DFT results

- LaAlO3 with an amorphous structure, reaction Al-O + CH3OH → Al-OCH3 + H-O of one molecule with one Al-O bond, at one 1.78 Å bond picked for a low transition state and for a low product, with the attacked Al bonded to 4 O, and the leaving O to 3 Al and 1 La at angles of 91°, 92° and 175° to the bond, in the product: r²SCAN+rVV10 (remark: a learned potential made the glass; other bonds change too; the attacked bond doesn't fully break) Al···O separation of the attacked centre and the leaving atom 1.94 Å, separation between the Al under attack and the incoming molecule's O 1.88 Å, separation between the incoming molecule's O and the transferred H 2.33 Å, distance between the leaving O and the transferred H 1.00 Å